| Formula | Symmetry | Functional | Remark | Result |
|---|---|---|---|---|
| PtIr2Si2 | P-3m1 | r2SCAN meta-GGA | without LO-TO splitting | highest Γ-point phonon frequency 377 cm⁻¹ |
| Na2TiF6 | P-31m | PET-MAD-S 1.6+D3(BJ) (machine-learned potential) | - | C44 42.45 GPa; Poisson's ratio (Voigt–Reuss–Hill average) 0.282; polycrystalline longitudinal elastic wave velocity v_l 5.411 km/s; shear sound speed (polycrystalline) 2.981 km/s; θ_D from the mean sound velocity 426.4 K |
| ZnWO4 | I41/a | r2SCAN meta-GGA | - | harmonic mean of the directional hole effective masses 2.831 m0 |
| Sc3RuIr2Al3 | P-62m | PET-OMAD-S (machine-learned potential) | - | C44 58.75 GPa; Poisson's ratio (Voigt–Reuss–Hill average) 0.360; polycrystalline longitudinal elastic wave velocity v_l 4.874 km/s; shear sound speed (polycrystalline) 2.281 km/s; θ_D from the mean sound velocity 301.6 K |
| PtAl5 | P-3m1 | EAM (force field) | doubtful: it relaxed to a cell whose proportions differ from the given one's by over 8%; without LO-TO splitting | highest Γ-point phonon frequency 303 cm⁻¹ |
| rubidium azide | R-3m | rMS-RPBEl | - | harmonic mean of the directional hole effective masses 3.069 m0 |
| InGa5BAs7 | R3m | r2SCAN meta-GGA | - | E_f -0.28 eV/atom |
| Y8Au | P-62m | HSE06 hybrid DFT | - | D(E) averaged from about 0.2 eV below to about 0.2 eV above E_F 0.521 states/eV per atom |